With r²SCAN ΔSCF, we obtain for an O atom (neighbours Zn at 1.92 Å (which has 4 O), In at 2.05 Å (5 O), In at 2.12 Å (5 O); 2.5 Å from the defect) at an O vacancy (charge +2; the missing O was bonded to 3 In and 1 Zn; nearest metals In at 2.3 Å, In at 2.5 Å, In at 2.6 Å, In at 2.8 Å and Zn at 2.9 Å) in non-crystalline In-Zn oxide of metal composition In:Zn = 2:1 (remark: not checked against measurements; a learned potential made the glass; includes a lasting rearrangement of the glass; without the cell's charged background, about 0.2 eV higher per unit of positive charge) a core-level O 1s binding-energy shift (relative to its element's mean in the defect-free film) of -0.32 eV.

With LAK on r²SCAN geometries, we obtain for hexagonal AlN (P63mc) with O substituting for 2.78% of the N atoms (1.3×10²¹ cm⁻³) (periodic dopants in charge state q = 0, undoped lattice parameters from r2SCAN, w/o SOC) (remark: not checked against measurements) a number of free electrons per dopant of 1.

With RPBE on rescaled r²SCAN geometries, we obtain for a free-standing (100) slab, 0.73 nm thick, of AlPt [P2_13] (thickness 6 atomic layers, each face terminated by Al and Pt and cut 0.92 Å above the subsurface Al/Pt layer, ordered N adatoms on the top face only, areal density 4.2 nm⁻²) (remark: not checked against measurements) an adsorption energy per N atom (against ½ N2, negative if bound, without zero-point energy) of 0.95 eV.

Calculations on a Ga atom occupying a Mg lattice site neighboring an Al atom occupying a Mg lattice site in rock-salt MgO (ground-state configuration in each charge state) with HSE06 (remark: the pair may not be bound; not checked against measurements) yield a relaxation volume (charge +2, Fermi level at the valence band top) of -2.5 Å³, a relaxation volume (charge +2, Fermi level at the conduction band bottom) of 18.2 Å³, a slope of the formation energy with tensile biaxial strain in the (001) plane (charge +2, Fermi level at the valence band top, minimum over orientations) of 31 meV/%, a slope of the formation energy with tensile biaxial strain in the (001) plane (charge +2, Fermi level at the valence band top, maximum over orientations) of 37 meV/%, a slope of the formation energy with tensile strain under uniaxial stress along [110] (charge +2, Fermi level at the valence band top, minimum over orientations) of 8 meV/% and a slope of the formation energy with tensile strain under uniaxial stress along [110] (charge +2, Fermi level at the valence band top, maximum over orientations) of 21 meV/%.